## TiTaCrIr (space group F-43m)
r²SCAN results
free-carrier plasma frequency: 2.97 eV
vF,rms: 4.65 ×10⁵ m/s
ρ·λ: 28.2 ×10⁻¹⁶ Ω m²

## MgZrPdAg (space group F-43m)
r²SCAN results
free-carrier plasma frequency: 4.76 eV
vF,rms: 4.66 ×10⁵ m/s
ρ·λ: 10.7 ×10⁻¹⁶ Ω m²

## Sc4Co2In5 (space group P2/m)
r²SCAN results
free-carrier plasma frequency: 3.65 eV
vF,rms: 5.09 ×10⁵ m/s
ρ·λ: 20.9 ×10⁻¹⁶ Ω m²
ωp,min: 2.64 eV
plasma frequency along the direction where it is highest: 4.93 eV
resistivity × MFP along the best axis: 12.4 ×10⁻¹⁶ Ω m²

## ScAl3 (space group P63/mmc)
r²SCAN results
free-carrier plasma frequency: 4.35 eV
vF,rms: 7.22 ×10⁵ m/s
ρ·λ: 20.5 ×10⁻¹⁶ Ω m²
ωp,min: 4.07 eV
plasma frequency along the direction where it is highest: 4.86 eV
resistivity × MFP along the best axis: 17.0 ×10⁻¹⁶ Ω m²